Simulation summary

| Crystal | Symmetry | Method | Formation energy per atom [eV per atom] |
|---|---|---|---|
| K2WS4 | Pnma | HSE06+D3 | -1.03 |
| MgAl2GeO6 | R-3 | r2SCAN | -2.75 |